DFT results

crystal	symmetry	system	functional	remark	result
trigonal SrCdZnAs2	P3m1	(0001)-plane biaxial strain: +2%	r²SCAN+D4	-	energy relative to the unstrained cell 6.793 meV/atom; mean in-plane stress, positive in tension 2.190 GPa
tetragonal Na3VO4	I-42m	(001) in-plane biaxial strain of +2.4%, no out-of-plane cell relaxation	PBEsol	-	energy relative to the unstrained cell 4.802 meV/atom; mean in-plane stress, positive in tension 2.290 GPa
GeSiO4	C2221	+1% biaxial strain in the (010) plane, other dimensions held	PBEsol	-	energy relative to the unstrained cell 0.426 meV/atom; mean in-plane stress, positive in tension 0.444 GPa
monoclinic HfPtS4	P2/m	(100)-plane biaxial strain: +0.75%	LDA	-	energy relative to the unstrained cell 0.948 meV/atom; mean in-plane stress, positive in tension 1.134 GPa
In4P3As	Cm	-1% biaxial strain in the (010) plane	PBEsol	-	energy relative to the unstrained cell 2.049 meV/atom; mean in-plane stress, positive in tension -1.248 GPa
orthorhombic CdZnSnO4	Pmma	(001)-plane biaxial strain: -1.6%	SevenNet-0 (machine-learned potential)	-	energy relative to the unstrained cell 3.758 meV/atom; mean in-plane stress, positive in tension -2.832 GPa
trigonal TiW3C2N2	P3m1	-0.8% axial strain in the [1-100] direction	PET-OMAD-S (machine-learned potential)	-	energy relative to the unstrained cell 0.978 meV/atom; uniaxial stress, positive in tension -3.999 GPa
wurtzite Si0.5Ge0.5	-	+2.4% axial strain in the [11-20] direction	LDA	-	energy relative to the unstrained cell 5.833 meV/atom; uniaxial stress, positive in tension 3.708 GPa
monoclinic CoNiGeSi	P21	-1.2% axial strain in the [100] direction	PET-OMat-S (machine-learned potential)	-	energy relative to the unstrained cell 0.918 meV/atom; uniaxial stress, positive in tension -2.084 GPa
orthorhombic Ba2ZnBiSb	Ima2	(100)-plane biaxial strain: +1.2%	PET-OMat-S (machine-learned potential)	-	energy relative to the unstrained cell 2.117 meV/atom; mean in-plane stress, positive in tension 0.721 GPa
monoclinic Na2LaYO4	C2/m	-2% axial strain in the [100] direction	r2SCAN	-	energy relative to the unstrained cell 1.756 meV/atom; uniaxial stress, positive in tension -1.867 GPa
monoclinic PdNi3Ge2Si2	Pm	(100)-plane biaxial strain: +2.4%	PBE+rVV10L	doubtful	energy relative to the unstrained cell 10.59 meV/atom
NaBiS2	R-3m	+0.8% biaxial strain in the (0001) plane	r²SCAN+D3(BJ)	-	energy relative to the unstrained cell 0.856 meV/atom; mean in-plane stress, positive in tension 0.818 GPa
tetragonal InGa2As2Sb	I-4m2	shear strain of +1.2% between the [110] and [001] directions	PBEsol	-	energy relative to the unstrained cell 0.473 meV/atom; shear stress 0.482 GPa
alpha-CsCl	Pm-3m	+0.75% biaxial strain in the (111) plane	PET-MAD-S 1.6 (machine-learned potential)	-	energy relative to the unstrained cell 0.848 meV/atom; mean in-plane stress, positive in tension 0.331 GPa
orthorhombic BN	Fmm2	(010) in-plane biaxial strain of +2.4%, no out-of-plane cell relaxation	LDA	-	energy relative to the unstrained cell 34.03 meV/atom; mean in-plane stress, positive in tension 25.19 GPa